Calculated properties

Ba2PtPdPb4 [Amm2]
functional: r2SCAN
energy of formation: -0.66 eV per atom

Ag3POSe3 [Cm]
functional: PBEsol
energy of formation: -0.32 eV per atom

calcium disulphide [Pa-3]
functional: rev-vdW-DF2
energy of formation: -1.52 eV per atom

Pd5Au [C2/m]
functional: PET-OMat-S (machine-learned potential)
energy of formation: -0.03 eV per atom

MnGe4Se5 [Immm]
functional: PBEsol
energy of formation: -0.24 eV per atom

RuMn [P4/mmm]
functional: rMS-RPBEl
energy of formation: 0.02 eV per atom

CuZnAlSe3 [Cm]
functional: PBEsol
energy of formation: -0.61 eV per atom

H4MnAs3NS6 [R3]
functional: PET-OMat-S (machine-learned potential)
energy of formation: -0.31 eV per atom

Sn2TiTe6 [C2/m]
functional: rev-vdW-DF2
energy of formation: -0.29 eV per atom

HfPdCoGa [F-43m]
functional: optB88-vdW
remark: doubtful: it includes the strain energy of another functional's geometry
energy of formation: -0.53 eV per atom

CdGeP2 [Cm]
functional: PBEsol
energy of formation: 0.05 eV per atom
expt.: CdGeP2 (I-42d): formation enthalpy = -97.2 kJ/mol

ZrTiSi2Se2 [P4mm]
functional: r2SCAN
energy of formation: -1.06 eV per atom